With WC, we obtain for MgCd5S4TeSe in Cm an energy of mixing from MgCd5S4Te2 and MgCd5S4Se2 in the Cm structure of 3.921 meV/atom.

With DSH, we obtain for BaAg₂Se₂ in #139 a calculated smallest direct gap of 1.711 eV.

Calculations on Ni₇Zn in #225 with SCAN yield a density of states within about 0.2 eV of the Fermi level of 0.936 states/eV per atom, a spin polarisation near the Fermi level of -64.77 % and a largest spin moment on one atom of 0.767 μB.

With DFT (PBEsol), we obtain for YZrAg₄ in #65 a bulk modulus of 108 GPa.